Relaxed structures from a DFT study of the gas-phase oxidative addition RuCl2(CO)2 + HI → RuHCl2I(CO)2

They can include metastable forms and fragments. Learned potentials proposed many of the starting structures.

A free molecule (2 C, 2 Cl, 1 H, 1 I, 2 O and 1 Ru atoms, singlet), relaxed in ωB97X-D3(BJ):
9
pbc="F F F"
Ru 0.144 -0.227 -0.091
C -1.478 -1.313 0.238
O -2.419 -1.901 0.434
C 1.709 0.956 -0.361
O 2.58 1.657 -0.503
Cl -0.371 -0.088 -2.316
Cl 1.334 -1.519 1.335
H -0.117 0.496 1.257
I -1.381 1.939 0.007

A free molecule (2 C, 2 Cl, 1 H, 1 I, 2 O and 1 Ru atoms, triplet), relaxed in ωB97X-D3(BJ):
9
pbc="F F F"
Ru -0.09 0.035 -0.09
C 0.533 1.904 -0.097
O 0.86 2.985 -0.103
C -0.899 -1.761 -0.088
O -1.391 -2.778 -0.089
Cl -0.503 0.191 -2.312
Cl 0.491 -0.186 2.189
H -1.496 0.585 0.342
I 2.496 -0.975 0.249

The reactants' complex (2 C, 2 Cl, 1 H, 1 I, 2 O and 1 Ru atoms, singlet), relaxed in ωB97X-D3(BJ):
9
pbc="F F F"
Ru -0.366 0.162 0.211
C -1.787 -0.206 -0.97
O -2.637 -0.435 -1.685
C 0.636 -1.097 -0.608
O 1.286 -1.888 -1.113
Cl 0.325 1.999 -1.035
Cl -1.249 -1.158 1.918
I 1.492 0.746 2.052
H 2.302 1.877 1.231
